First-principles data

Mg2NiCu3 [R-3m] / EAM (force field) / G_Hill: 38.73 GPa / E_VRH: 104.3 GPa / C11: 163.2 GPa / C12: 84.73 GPa / C13: 84.18 GPa / C33: 182.9 GPa
orthorhombic Ta3Ru3AgAl [Pmm2, #25], on the lattice of Mo3Ru3AgAl / PET-MAD-S 1.6 (machine-learned potential) / G_Hill: 71.47 GPa / E_VRH: 194.4 GPa / Hill-averaged Poisson ratio: 0.360 / longitudinal wave velocity of the polycrystalline aggregate: 4.904 km s⁻¹ / isotropic aggregate VS: 2.291 km s⁻¹ / Debye characteristic temperature from elastic data: 311.7 K
monoclinic MgLaAu2Zn2 [C2/m, #12] / SevenNet-l3i5 (machine-learned potential) / G_Hill: 15.18 GPa / E_VRH: 42.66 GPa / Hill-averaged Poisson ratio: 0.405
tetragonal SrPbTe2 [P4/mmm, #123], on the lattice of CaPbTe2 / optB88-vdW / G_Hill: 24.09 GPa / E_VRH: 62.50 GPa / C11: 85.38 GPa / C12: 56.37 GPa / C13: 12.37 GPa
cubic SrNbSe3 [Pm-3m, #221] / MACE-MPA-0 (machine-learned potential) / G_Hill: 20.90 GPa / E_VRH: 57.01 GPa / C11: 111.5 GPa / C12: 48.89 GPa / C44: 15.85 GPa / Hill-averaged Poisson ratio: 0.364
MgHg2ZnS4 [R3m] / PET-OMat-S (machine-learned potential) / G_Hill: 19.84 GPa / E_VRH: 53.10 GPa / C11: 85.06 GPa / C12: 40.34 GPa / C13: 36.07 GPa / C33: 97.08 GPa
tetragonal Au2CuIn [P4/mmm, #123] / PET-OMAD-S (machine-learned potential) / G_Hill: 9.93 GPa / E_VRH: 28.94 GPa / structural energy difference relative to the Pmmn form: 30.82 meV per atom / Hill-averaged Poisson ratio: 0.457
rhombohedral AuSbO2 [R-3m, #166] / MACE-MPA-0 (machine-learned potential) / G_Hill: 15.17 GPa / E_VRH: 42.58 GPa / C11: 80.33 GPa / C12: 54.00 GPa / C13: 65.86 GPa / C33: 180.9 GPa
monoclinic Nb4Ir3Pt [P2/m, #10] / PET-MAD-S 1.6 (machine-learned potential) / G_Hill: 92.27 GPa / E_VRH: 244.9 GPa / Hill-averaged Poisson ratio: 0.327 / longitudinal wave velocity of the polycrystalline aggregate: 4.928 km s⁻¹ / isotropic aggregate VS: 2.497 km s⁻¹ / Debye characteristic temperature from elastic data: 330.5 K
monoclinic Pb4Sn3S6Se [Cm, #8] / PET-OMAD-S (machine-learned potential) / G_Hill: 24.41 GPa / E_VRH: 63.12 GPa / Hill-averaged Poisson ratio: 0.293 / longitudinal wave velocity of the polycrystalline aggregate: 3.488 km s⁻¹ / isotropic aggregate VS: 1.887 km s⁻¹ / Debye characteristic temperature from elastic data: 213.9 K
CdHg5S5Se [P3m1] / r²SCAN / G_Hill: 14.53 GPa / E_VRH: 40.15 GPa / C11: 77.21 GPa / C12: 50.11 GPa / C13: 41.39 GPa / C33: 88.91 GPa
Ga6NP5 [P3m1] / PET-OMat-S (machine-learned potential) / G_Hill: 47.99 GPa / E_VRH: 120.1 GPa / C11: 146.4 GPa / C12: 52.20 GPa / C13: 37.58 GPa / C33: 178.0 GPa
cubic double perovskite Ba2ZnWO6 / vdW-DF3-opt2 / G_Hill: 60.45 GPa / E_VRH: 158.4 GPa / C11: 187.8 GPa / C12: 114.4 GPa / C44: 84.46 GPa
Ca3Cu2Hg2P4 [P-3m1] / r²SCAN / G_Hill: 35.01 GPa / E_VRH: 89.43 GPa / C11: 153.9 GPa / C12: 47.81 GPa / C13: 33.16 GPa